Simulation summary

At the optB86b-vdW level, Sn substituting for As (Sn_As) in orthorhombic BiAsSe (Pnma, #62) (substitution level 1/8) shows a density of states N(E) averaged over approximately EF ± 0.4 eV of 0.196 states/eV per atom.
At the rev-vdW-DF2 level, Ta substituting for Hf (Ta_Hf) in rhombohedral HfZrTi2N4 (R-3m, #166) (substitution level 1/4) shows a density of states N(E) averaged over approximately EF ± 0.4 eV of 0.390 states/eV per atom.